DFT results

1. (001)-oriented tetragonal germanium oxide surface, 5.8-Å-thick slab: HSE06@PBE ionization potential 9.47 eV
2. Si2CGe in R3m: PBEsol density of electronic states g(E) within roughly 0.2 eV on either side of the Fermi level 0.240 states/eV per atom, average Fermi velocity 8.315 10⁵ m/s
3. YNi5 in P6/mmm: LDA (remark: doubtful) formation energy from the elements -0.35 eV/atom; vs experimental value: formation enthalpy -204 kJ/mol (298 K, aluminium solution calorimetry)
4. MoReS4 in Pm, free-standing 2D crystal, 1 monolayer: r2SCAN+D3(BJ) mean nearest-neighbour distance 2.384 Å, thickness excluding van der Waals radii 3.233 Å, unit-cell edge length a 3.140 Å, b 5.541 Å
5. Zr2TaC2N in I4/mmm, Zr-site Ti, 1/10 substitution: TPSS density of electronic states g(E) within roughly 0.4 eV on either side of the Fermi level 0.292 states/eV per atom
6. NiSi2 in Fm-3m, (111) surface, 6.3 Å film: PBE work function 4.55 eV; vs experimental value: NiSi2 (Fm-3m): work function 5.03 eV
7. ordered Zr0.25Ti0.75Si2 in Amm2, neutral vacancy on the Si sublattice (next to 2 Si, 4 Ti and 2 Zr), 36 atoms/cell: r2SCAN mean radial shift ⟨Δr⟩ of the defect's first neighbours (negative if inward) -0.062 Å, maximum host-atom displacement 0.503 Å
8. ordered Cs0.25K0.75Br in Im-3m, Br-site Te, 1/16 substitution: PBE substitution energy E_sub 3.00 eV
9. PtNiSi in P3m1: PET-OMat-S (machine-learned potential) volume per atom 13.6 Å3/atom
10. Ga3PO7 in R3m, neutral vacancy on the O sublattice (1-fold site), 33-atom supercell, elemental reference states: PBE (remark: doubtful: it includes the strain energy of another functional's geometry) formation energy E_f 4.30 eV
11. BiSbSTe2 in R3m, sheet, 2 layers: PET-OMAD-S+D3(BJ) (machine-learned potential) energy of cleavage 0.70 J/m²
12. HfTi2N3 in P-3m1, Hf-site Zr, 1/4 substitution: PBE unit-cell edge length a 3.095 Å, lattice constant c 7.497 Å, mean distance between the dopant and its 6 nearest neighbours 2.248 Å, change in cell volume per atom 0.265 %